Simulation summary

At the DFT-r2SCAN level, AlGaLa (C2/m) shows a DOS at the Fermi level of 0.44 per eV per atom.

At the DFT-r2SCAN level, Ga2Zr6C (P21/c) shows a DOS at the Fermi level of 0.79 per eV per atom.

At the DFT-r2SCAN level, Pt3Mg4Sr2 (P-62m) shows a DOS at the Fermi level of 0.32 per eV per atom.

According to DFT-r2SCAN, RhCoSi (Cmcm) has a DOS at the Fermi level of 0.55 per eV per atom.

At the DFT-r2SCAN level, ScY2CaAs4 (P2/m) shows a DOS at the Fermi level of 0.35 per eV per atom.

According to DFT-r2SCAN, Sn2ZnLu (P4/nmm) has a DOS at the Fermi level of 0.39 per eV per atom.

At the DFT-r2SCAN level, Ce4OS6 (P63mc) shows a DOS at the Fermi level of 1.32 per eV per atom.

According to DFT-r2SCAN, Sn3GaIn2 (Cmmm) has a DOS at the Fermi level of 0.48 per eV per atom.

At the DFT-r2SCAN level, Ti6ZrGe4 (R-3m) shows a DOS at the Fermi level of 0.70 per eV per atom.

According to DFT-r2SCAN, SrPd3Si2 (P6/mmm) has a DOS at the Fermi level of 0.50 per eV per atom.

According to DFT-r2SCAN, Nb2Mo (I4/mmm) has a DOS at the Fermi level of 0.85 per eV per atom.

According to DFT-r2SCAN, AlNb2Hf (P21/m) has a DOS at the Fermi level of 0.79 per eV per atom.